DFT results

β-Si3N4 (0001) with surface densities of 6.0 F and 6.0 NH per square nanometre, recoil ejection of H from the surface, kick 50° from the outward normal at a random open azimuth to the H atom, which has 1 H-N bond to the surface and lies 0.45 Å below the highest atom, 1.50 nm² cell at 0 K by DFT (r2SCAN) => interatomic distance in the H–N bond to the surface before momentum transfer 1.02 Å, net Bader charge of the kicked hydrogen atom prior to recoil 0.48 e, avg. Bader charge (bonded N neighbors, pre-kick) -1.99 e